First-principles data

triclinic KNa2YBr3Cl3 [P1]
functional: HSE
alloy formation enthalpy from the R3 parent compounds KNa2YCl6 and KNa2YBr6: 1.774 meV/atom

triclinic KNa2YBr5Cl [P1]
functional: vdW-DF-C09
remark: doubtful: it includes the strain energy of another functional's geometry
alloy formation enthalpy from the R3 parent compounds KNa2YCl6 and KNa2YBr6: -1.450 meV/atom